First-principles data

| formula | case | functional | remark | result |
|---|---|---|---|---|
| β-Si3N4(0001) with 6.0 NH2 and 6.0 NH per nm², after adding 5.3 HCl per nm² | one impact of a neutral 25 eV Ar atom, incident along the normal, on a line that passes 1.56 Å from Cl 2.5 Å above the top and 0.60 Å from H 0.7 Å above the top, slab at 0 K | r²SCAN molecular dynamics | one trajectory, not a mean | kinetic energy of the atoms remaining in or on the target in the last MD frame (508 fs) 4.18 eV; ΔE_pot(t_end = 508 fs) 8.36 eV; energy extracted by the damping forces emulating the rest of the solid over the whole 508 fs run 11.53 eV |
| MoS2 (monolayer) | one impact of a neutral 5 eV O atom, incident along the normal, aimed at a point 0.1 Å from the highest Mo atom, on a line that passes 1.77 Å from S at the top and 1.80 Å from S at the top, slab at 0 K | r²SCAN molecular dynamics | the total energy wasn't well conserved; one trajectory, not a mean | kinetic energy of the atoms remaining in or on the target in the last MD frame (565 fs) 3.90 eV; ΔE_pot(t_end = 565 fs) 0.54 eV; energy extracted by the damping forces emulating the rest of the solid over the whole 565 fs run 1.12 eV |
| Ge(100)-(2×1), with one Cl on each dimer atom | one impact of a neutral 25 eV Ar atom, incident along the normal, on a line that passes 0.90 Å from Cl 2.0 Å above the top and 0.65 Å from Ge at the top, slab at 0 K | r²SCAN molecular dynamics | one trajectory, not a mean | kinetic energy of the atoms remaining in or on the target in the last MD frame (534 fs) 7.07 eV; ΔE_pot(t_end = 534 fs) 8.32 eV; energy extracted by the damping forces emulating the rest of the solid over the whole 534 fs run 7.55 eV |
| amorphous SiO2 bearing F, in a rearranged configuration | one impact of a neutral 50 eV Ar atom, perpendicular impact, aimed 0.81 Å laterally from a surface F at the very top and 1.47 Å from a Si atom 1.3 Å beneath the top, 0 K slab | r²SCAN molecular dynamics | the total energy wasn't well conserved; one trajectory, not a mean; a learned potential made the glass | kinetic energy of the atoms remaining in or on the target in the last MD frame (700 fs) 6.00 eV; ΔE_pot(t_end = 700 fs) 7.90 eV; energy extracted by the damping forces emulating the rest of the solid over the whole 700 fs run 37.79 eV |
| H-terminated Si(111) with 7.8 H per nm² replaced by F | one impact of a neutral 25 eV Ar atom, normal incidence aimed 1.72 Å from F and 1.72 Å from Si, the first 1.6 Å above the top and the second at the top, slab at 0 K | r²SCAN molecular dynamics | the slab is thin for this impact; one trajectory, not a mean | kinetic energy of the atoms remaining in or on the target in the last MD frame (413 fs) 4.30 eV; ΔE_pot(t_end = 413 fs) 13.36 eV; energy extracted by the damping forces emulating the rest of the solid over the whole 413 fs run 5.95 eV |
| adsorbate-free Ru(0001) | one impact of a neutral 25 eV H atom, incidence along the surface normal, lateral distance 0.77 Å to an Ru atom at the top and 1.30 Å to an Ru atom 2.0 Å below the top, slab temperature 0 K | r²SCAN molecular dynamics | one trajectory, not a mean; leaves out the loss to the electrons, which may be larger | kinetic energy of the atoms remaining in or on the target in the last MD frame (77 fs) 0.51 eV; ΔE_pot(t_end = 77 fs) 0.53 eV; energy extracted by the damping forces emulating the rest of the solid over the whole 77 fs run 0.01 eV |